Simulation summary

| crystal | symmetry | functional | remark | magnetization M [μB per atom] |
|---|---|---|---|---|
| silicon mononitride (SiN) | P6₃/mmc, hexagonal | DFT-r2SCAN | - | 0.0 |
| CoSnWO₆ | Pbcn, orthorhombic | r²SCAN+U+rVV10 | - | 0.0 |
| Be₄SiN₄ | P6₃mc, hexagonal | DFT-r2SCAN | - | 0.0 |
| Zn₂ZrO₄ | Pca2₁, orthorhombic | DFT-r2SCAN | - | 0.0 |
| BiRuO₅ | P1, triclinic | r²SCAN+rVV10 | the magnetic order is undecided | 0.0 |
| SrCeEuYBi₂Au₂O₁₂ | P1, triclinic | DFT-r2SCAN | the magnetic order is undecided | 0.3 |
| Na₂SrNi₂O₆ | C2/c, monoclinic | r²SCAN+U | - | 0.4 |
| VPd₅Te₂ | I4/mmm, tetragonal | DFT-PBEsol | - | 0.0 |
| ScRhB | P6̄2m, hexagonal | DFT-r2SCAN | - | 0.0 |
| Cr₃VS₈ | P6₃/mmc, hexagonal | DFT-r2SCAN | - | 0.0 |
| SrTa3O4 | P21/m | DFT-r2SCAN | - | 0.0 |
| NaTiHg | P-1 | DFT-r2SCAN | - | 0.0 |
| Ti₁₅CrC₈ | R3m, rhombohedral | DFT-PBEsol | - | 0.0 |
| Ag₂PtZrO₅ | P2₁/c, monoclinic | DFT-r2SCAN | - | 0.0 |
| ScNbOSe3 | P-1 | r²SCAN+rVV10 | the magnetic order is undecided | 0.2 |
| MgSc2S4 | Cmc21 | DFT-r2SCAN | - | 0.0 |
| PtGa₂SiS₆ | R3̄m, rhombohedral | r²SCAN+rVV10 | - | 0.0 |
| FeF3 | C2 | r²SCAN+U | - | 0.0 |
| BaYO(BO₃) | P3₁21, trigonal | DFT-r2SCAN | - | 0.0 |
| BeB₃N₄ | P4̄3m, cubic | DFT-r2SCAN | - | 0.0 |
| Y₂PtO₅ | P3m1, trigonal | DFT-r2SCAN | - | 0.0 |
| In2N | P-3m1 | DFT-r2SCAN | the magnetic order is undecided | 0.0 |
| Cu2VO5 | P21/c | DFT-r2SCAN | - | 0.0 |
| Cr3OsO6F2 | Immm | r²SCAN+rVV10 | - | 0.5 |
| Y2AgNiO5 | Pbcm | r²SCAN+U | the magnetic order is undecided | 0.0 |
| Rb2MgSnTe4 | I-42m | r²SCAN+rVV10 | - | 0.0 |
| FeO(OH)·H2O | Cmc21 | r²SCAN+U+rVV10 | - | 0.0 |
| Ag₃RuS₈ | R3̄, rhombohedral | optB86b-vdW | - | 0.0 |
| FePtSi2 | Pmc21 | DFT-PBEsol | - | 0.0 |
| Cr₂SiBi | P6̄m2, hexagonal | r²SCAN+rVV10 | - | 0.0 |
| cuprous azide (CuN₃) | I4₁/amd, tetragonal | r²SCAN+rVV10 | - | 0.0 |
| Nd₃Tb₃CrBiTe | P6̄, hexagonal | DFT-PBEsol | 4f moments left out | 0.0 |